Within optB86b-vdW on r2SCAN geometries, Ni(Rh) in rhodium aluminide (RhAl) (No. 221) (remark: not checked against measurements) is found to have a solution energy (against bulk Ni and bulk Rh) of 1.15 eV. Within HSE06 hybrid DFT, Mg on In's site next to Sn on In's site in zinc-blende InP (F-43m) (in its lowest form at each charge) is found to have a change in formation energy at a hydrostatic volume change of -1.5% (charge 0) of -18 meV, a change in formation energy at a hydrostatic volume change of +1.5% (charge 0) of 16 meV, a change in formation energy at -2% biaxial strain in the (001) plane in the most favourable orientation (charge 0) of -30 meV, a change in formation energy at +2% biaxial strain in the (001) plane in the most favourable orientation (charge 0) of 10 meV, a change in formation energy at -1% strain under uniaxial stress along [110] in the most favourable orientation (charge 0) of -7 meV and a change in formation energy at +1% strain under uniaxial stress along [110] in the most favourable orientation (charge 0) of 2 meV. Within HSE06 ΔSCF, an As atom (bonded to 1 Ga at 2.42 Å, 2 Al at 2.45 to 2.63 Å and 1 In at 2.63 Å; 3.7 Å from the defect's centre; 1.0 Å into the In0.5Ga0.5As from the interface) at a regular As-As bond with added F (charge -1; 0.2 Å into the In0.5Ga0.5As from the interface) in a stack of Al2O3 on the As-terminated (001) face of In0.5Ga0.5As (remark: atoms' shifts narrowly missed their lab check; one small model of the interface; the alloy is an ordered stand-in; the passivant doesn't stay bonded at the defect) is found to have a core-level As 3d binding-energy shift (relative to the mean line inside the In0.5Ga0.5As without the defect) of -0.71 eV. Within r2SCAN meta-GGA, In-site-doped InSb (F-43m) with 4.5×10²⁰ Sn atoms per cm³ (3.12% of that sublattice) (neutral dopants in a periodic supercell, lattice constants fixed at the undoped r2SCAN+rVV10 values, without SOC) (remark: the same calculation in HSE06 missed its lab check) is found to have a rise of the absorption edge (undoped host with as many electrons in rigid bands) of 1.016 eV, an optical effective mass (undoped host with as many electrons in rigid bands) of 0.181 m_e and a unscreened plasma energy (undoped host with as many electrons in rigid bands) of 1.86 eV. An O atom (bonded to 3 Zr at 2.04 to 2.21 Å; 2.0 Å from the defect's centre; 1.0 Å into the amorphous ZrO2 from the interface) at an O vacancy (charge +1; spin moment 1 μB; 1.8 Å into the amorphous ZrO2 from the interface) in a stack of amorphous ZrO2 on amorphous Al2O3 was studied in HSE06 ΔSCF (remark: atoms' shifts narrowly missed their lab check; one small model of the interface; the mean of any spin-split line), where its core-level O 1s binding-energy shift (relative to the mean line inside the amorphous ZrO2 without the defect) equals 0.50 eV. A surface N atom (bonded to 3 Si; 2.0 Å below the adsorbate-free surface's top heavy atom) beside reacted ZrCl4 (split into Cl2Zr (on N and Si) and 2 × Cl (on Si)) on bare β-Si3N4 (10-10) surface (adsorbed at an areal density of 0.76/nm²) was studied in r2SCAN+rVV10 (remark: other products may be lower), where its shortest bond length N-Si equals 1.75 Å and its longest bond length N-Si equals 1.78 Å. the reaction SiH3CH3* → SiH2CH3* + H* on Si-terminated tetragonal MoSi2(112) precovered with 2.4 (CH3)3CN per nm² (1.65 nm² cell) was studied in optB88-vdW//rev-vdW-DF2 (remark: the same calculation in rev-vdW-DF2 missed its lab check on clean surfaces' barriers; the clean surface's cell may differ in width; it binds differently on the clean surface), where its energy of the transition state less that on the clean surface, both relative to the gas equals 0.80 eV. One triplet O2 molecule in amorphous ZrSiO4 (at one cell's bottleneck, in a ring of 5 Zr, 4 Si and 9 O atoms, centred 2.01 Å from the nearest atom of the undisturbed glass, closest contact O to O 2.44 Å) was studied in r2SCAN+rVV10 (remark: a learned potential made the glass; bonds of the glass change; the search can miss sites where the gas takes an electron or reacts), where its length of the hop over the barrier equals 5.0 Å, its largest net move of an atom of the glass in the hop over the barrier equals 0.2 Å, its barrier of that single hop from its shallower side (at coarser settings) equals 0.72 eV and its barrier of that single hop from its deeper side (at coarser settings) equals 0.72 eV. A P atom (bonded to 3 H, and to Al of the surface) of intact adsorbed PH3 on bare amorphous Al2O3 (coverage 0.90 per nm²) was studied in PBEsol ΔSCF on r2SCAN+rVV10 geometries (remark: not checked against measurements; one small patch, and a learned potential made the glass), where its core-level P 2p3/2 binding-energy shift (relative to P bonded to 3 H in gaseous PH3) equals 0.80 eV. Within optB88-vdW//rev-vdW-DF2, Co(EtCp)2 adsorbed on Si-terminated CoSi2(111) precovered with 5.4 Cl per nm² (1.49 nm² cell) (remark: the same calculation in rev-vdW-DF2 missed its lab check on clean surfaces; includes a transfer of charge that depends on the cell, and is probably overstated) is found to have an adsorption energy (negative if bound) of -3.17 eV and a change in adsorption energy from the clean surface (positive if weaker) of -1.22 eV. AlH3(N(CH3)3) adsorbed on Mo(110) precovered with 3.6 N(CH3)2 per nm² (surface cell area 1.12 nm²) was studied in RPBE//rev-vdW-DF2 (remark: the same calculation in rev-vdW-DF2 missed its lab check on clean surfaces; the layer rearranges into a higher form than its reference, and a lower one may exist; it may split as it lands), where its adsorption energy (negative if bound) equals -0.53 eV. Within r2SCAN+rVV10, the etch step (*O)3Si(OH) + H2O(g) → (*O)2Si(OH)2 + *OH (H2O breaking the Si-O back bond, with a neighbouring group of the surface as the proton's relay) on amorphous SiO2 surface with 1.4 free OH/nm² (at the silicon atom originally bound to oxygen at 1.62, 1.63, 1.65 and 1.66 Å, with the 1.63 Å bond being cleaved, 1.45 nm² slab model) (remark: one patch of a glass that a learned potential made; one site of one small amorphous model; other bonds change too; the surface is metastable, as it has a lower form) is found to have a length of the new Si-O bond in the product of 1.60 Å, a length of the new O-H bond in the product (shorter of two) of 0.96 Å and a length of the new O-H bond in the product (longer of two) of 0.96 Å. An ordered substitutional alloy with O occupying 1/8 of the N sites in aluminum nitride (AlN) (No. 186) (wurtzite, neutral Al8N7O model in P1, uniaxial tension in the [0001] direction, lateral stresses fully relaxed) was studied in RPBE (remark: may be of another magnetic state; the cell distorts with no load, and only one orientation of that was followed; a metastable form, as the cell has a lower one with no load), where its true tensile stress (at 1% tensile strain) equals 2.88 GPa, its true tensile stress (at 2.5% tensile strain) equals 7.28 GPa, its true tensile stress (at 5% tensile strain) equals 14.4 GPa, its true tensile stress (at 6.2% tensile strain) equals 17.8 GPa, its true tensile stress (at 7.5% tensile strain) equals 20.8 GPa and its true tensile stress (at 8.8% tensile strain) equals 23.5 GPa. Within DFT (PBEsol), the RhAl(110)/O-terminated α-quartz SiO2(0001) coincidence interface with Ru substituted on Rh sites (1 solute per 1.25 nm², 10:6 surface unit cell match, twist angle 0°, SiO2 strain 0.9% and -1.1%) (remark: not checked against measurements; an idealized interface, with no sites tried inside the SiO2; the partner has distorted) is found to have a segregation energy from a substitutional site in bulk RhAl (negative if bound) (most stable site) of 0.51 eV. Within r2SCAN on r2SCAN+rVV10 geometries, an Al atom (bonded to H and 2 C, and to N of the surface) of intact adsorbed AlHMe2 on bare TiN(100) (coverage 0.86 per nm²) is found to have a Bader charge of Al (ground state) of 2.29 e, a Bader charge of Al (with the core hole, counting its charge) of 2.31 e and an adsorbate's gain of Bader electrons with the core hole (which overstates the charge transfer) of 0.51. Within DFT (PBEsol), substitutional Mn on the Al site at the 1/2⟨110⟩ 60° dislocation in aluminum (Al) (No. 225) (b = 1/2⟨110⟩, line direction ⟨110⟩, slip plane (111), defect spacing of 8.5 Å along the line) is found to have a distance from Mn to its nearest atom (in the bulk) of 2.74 Å, a Löwdin charge of Mn (in the bulk) of 0.53 e and a Hirshfeld moment of Mn (in the bulk) of 1.66 μB. Within r2SCAN+rVV10, the reaction CBr4(g) → CBr3* + Br* (dissociative adsorption; CBr3 goes to the In atom and Br to the N atom) at two bonded surface atoms (bare In and bare N) on bare InN(10-10) (1.61 nm² surface cell) is found to have a length of the new C-In bond in the product of 2.24 Å and a length of the new Br-N bond in the product of 1.95 Å. Within r2SCAN meta-GGA, decohesion between adjacent (0001) planes in cadmium (Cd) (No. 194) (remark: this method missed its lab check; leaves out plastic flow and lattice trapping) is found to have a Griffith mode-I fracture toughness of 0.151 MPa m^0.5. The reaction H2O(g) → OH* + H* (dissociative adsorption) at the two atoms of one dimer (bare Si and bare Si) on otherwise H-terminated 3C-SiC(001)-(2×1) surface (1.52 nm² surface cell) was studied in transition-state theory on HSE06-D3(BJ)//r2SCAN+rVV10 (remark: r2SCAN+rVV10 missed its lab check on barriers), where its log10 of the rate constant of crossing the barrier in s⁻¹ (from the adsorbed state, 1100 °C) equals 12.2, its log10 of the rate constant of crossing the barrier in s⁻¹ (from the adsorbed state, 1350 °C) equals 12.3 and its log10 of the rate constant of crossing the barrier in s⁻¹ (from the adsorbed state, 1600 °C) equals 12.5. Al0.75Sc0.25N in the NaCl (B1) structure containing 8.33% calcium and 8.33% titanium on the metal sites (fully relaxed, single Al28Sc12Ti4Ca4N48 SQS) was studied in HSE06 on r2SCAN+rVV10 geometries (remark: this method missed its lab check), where its theoretical band gap (counting any defect levels) equals 1.2 eV. An O atom (bonded to 3 Ga; 2.97 Å from the defect) at interstitial H (charge -1; as a hydroxyl; nearest metals Ga at 2.2 Å, In at 2.6 Å, Ga at 2.8 Å, Ga at 2.8 Å and Ga at 3.1 Å) in amorphous In-Ga oxide (In:Ga = 1:5) was studied in HSE06 on r2SCAN geometries (remark: such values missed their lab check; a learned potential made the glass; metals trap two of the electrons, and in HSE06 such forms are almost never as stable as charge +1; includes a lasting rearrangement of the glass), where its quadrupole coupling C_Q of ¹⁷O equals 6.00 MHz. Within HSE06 hybrid DFT, the (Be(Ga) + Cl(O)) complex in β-gallium(III) oxide (No. 12) (most stable geometry for each charge state) (remark: not checked against measurements) is found to have a change in formation energy at a hydrostatic volume change of -1.5% (charge 0) of 15 meV, a change in formation energy at a hydrostatic volume change of +1.5% (charge 0) of -15 meV, a change in formation energy at -2% biaxial strain in the (001) plane (charge 0) of -154 meV, a change in formation energy at +2% biaxial strain in the (001) plane (charge 0) of 158 meV, a change in formation energy at -1% strain under uniaxial stress along [100] (charge 0) of -33 meV and a change in formation energy at +1% strain under uniaxial stress along [100] (charge 0) of 31 meV. Within rev-vdW-DF2, an ordered monolayer of the thiol C8H18S (R-SH → RS* + ½ H2, R = octyl) on bare Nb(110) (4.34 molecules per nm², 1 per cell) (remark: this kind of calculation missed its lab check; such changes were mostly too negative) is found to have a change in work function on coating of -2.13 eV. Within r2SCAN on HSE06 geometries, Mn(Zr) in monoclinic zirconium dioxide (No. 14) (charge 0, spin 3/2, about C1 symmetry, nucleus: Zr with 7 O at 2.04 to 2.26 Å, 3.12 Å from the atom with the most spin) (remark: not checked against measurements) is found to have a quadrupole coupling eQVzz/h of ⁹¹Zr of -19.9 MHz.